Simulation summary

With r²SCAN, we obtain for copper cobaltite (No. 141) a calculated smallest direct gap of 0.34 eV. Measurements on CuCo2O4 (spinel, Fd-3m) find an optical gap of 1.38 eV (powder, direct transition, 32 nm crystallites, diffuse reflectance).

With r2SCAN+rVV10, we obtain for KVBr$_3$ (No. 62) a maximum on-site magnetic moment of 2.48 μB, a μ$_{0M}$ of 0.00 T and a FM stabilisation energy against the most favourable competing order of -100.1 meV per magnetic atom.

With r²SCAN, we obtain for LuAgS$_2$ (No. 166) a calculated band-gap energy of 2.4 eV.

Calculations on K2NiF5 (Cmmm) with r2SCAN+U yield a calculated band-gap energy of 1.4 eV.

With r²SCAN, we obtain for Cr$_2$SbAsO$_6$ (No. 26) a theoretical density of 6.00 g/cc, an energy relative to competing phases of 202 meV/atom and a cohesive energy of 4.64 eV per atom.

With r²SCAN, we obtain for NaAgCuF6 (C2/c) a calculated smallest direct gap of 0.44 eV.

With r2SCAN+U, we obtain for CaLa$_2$CoO$_6$ (No. 148) (remark: the magnetic order is undecided) a magnetic moment of 0.1 μB/atom.

Calculations on BeB$_2$N$_2$ (No. 156) with r²SCAN yield a mean atomic volume of 6 Å³ per atom.

With GGA-PBE, we obtain for Ba$_2$Pt$_2$Ge (No. 43) a theoretical density of 9.22 g/cc, a cohesive energy of 4.49 eV per atom and an electronic DOS g(E$_F$) of 0.30 per eV per atom.

Calculations on YMgB$_4$ (No. 65) with r²SCAN yield a theoretical density of 4.01 g/cc, an energy relative to competing phases of 87 meV/atom, a cohesive energy of 5.56 eV per atom and an electronic DOS g(E$_F$) of 0.13 per eV per atom.

Calculations on Rb$_2$PdBr$_5$ (No. 139) with HSEsol yield a formation energy per atom of -1.2 eV per atom.

Calculations on V$_4$Os$_2$BeSi (No. 6) with r²SCAN yield a theoretical density of 10.31 g/cc, a cohesive energy of 5.88 eV per atom and an electronic DOS g(E$_F$) of 0.52 per eV per atom.

With r²SCAN, we obtain for HfCoSiH (No. 129) a calculated band-gap energy of 0.0 eV.

With r²SCAN, we obtain for CsRbI$_2$ (No. 166) a formation energy per atom of -1.7 eV per atom.

With r²SCAN, we obtain for CaMnBi$_2$ (No. 129) a theoretical density of 7.52 g/cc, an energy relative to competing phases of -14 meV/atom, a cohesive energy of 2.98 eV per atom and an electronic DOS g(E$_F$) of 0.24 per eV per atom.

With r²SCAN, we obtain for MgCu2-type CeOs$_2$ a theoretical density of 15.81 g/cc, an energy relative to competing phases of 15 meV/atom, a cohesive energy of 6.96 eV per atom and an electronic DOS g(E$_F$) of 0.90 per eV per atom.

With r2SCAN+U+rVV10, we obtain for CoIBr (No. 24) a mean atomic volume of 33 Å³ per atom.

With r²SCAN, we obtain for Co$_6$Ge (No. 12) a formation energy per atom of 0.0 eV per atom.

With GGA-PBE, we obtain for Ti$_2$Ta$_3$WOs$_4$ (No. 65) a formation energy per atom of -0.5 eV per atom.

Calculations on CuReO4 (F-43m) (no spin) with r²SCAN yield a formation energy per atom of -1.4 eV per atom.

Calculations on TaOs (P4/mmm) with r²SCAN yield a formation energy per atom of -0.3 eV per atom.

Calculations on Bi$_2$Al$_2$Cr$_2$O$_9$ (No. 55) with r²SCAN yield a theoretical density of 6.34 g/cc, an energy relative to competing phases of -5 meV/atom and a cohesive energy of 5.31 eV per atom.

Calculations on YbPdAs (No. 194) with r²SCAN yield a maximum on-site magnetic moment of 0.38 μB, a μ$_{0M}$ of 0.00 T, a spin polarization ratio at the Fermi energy (absolute value) of 0.0 % and a FM stabilisation energy against the most favourable competing order of -4.1 meV per magnetic atom.

Calculations on RbCr2OSe2 (P4/mmm) with r²SCAN yield a calculated band-gap energy of 0.0 eV.

With GGA-PBE, we obtain for TmNiBe2 (R-3m) a bulk modulus of 104 GPa.

With r²SCAN, we obtain for Cu3CdTi4O12 (Im-3) a maximum on-site magnetic moment of 0.64 μB, a μ$_{0M}$ of 0.00 T and a FM stabilisation energy against the most favourable competing order of -7 meV per magnetic atom.

With r2SCAN+rVV10, we obtain for CsTcBr$_3$ (No. 194) a formation energy per atom of -1.0 eV per atom.

With HSE, we obtain for KTcO(PO$_4$) (No. 15) a formation energy per atom of -2.0 eV per atom.

With DD-r2SCANH with spin-orbit coupling, we obtain for Cs2PbF6 (P63mc) a calculated band-gap energy of 8.8 eV.

With r²SCAN, we obtain for YPt4Al (Pmma) a calculated band-gap energy of 0.0 eV.

Calculations on potassium trifluoroargentate(II) (No. 62) with r²SCAN yield a theoretical density of 4.21 g/cc and an energy relative to competing phases of -32 meV/atom.

Calculations on BaPt$_2$Sb$_2$ (No. 12) with r²SCAN yield a formation energy per atom of -0.9 eV per atom.